Computed values

* Mo substituting for Cu at the (211) twin boundary of θ-CuAl2, solute coverage 2.71 atoms/nm²: r²SCAN (remark: may include another fault beside the boundary) nearest-neighbour Mo–Al spacing (minimum) 2.46 Å, nearest-neighbour Mo–Cu spacing (minimum) 2.51 Å, normal expansion relative to the clean grain boundary 0.06 Å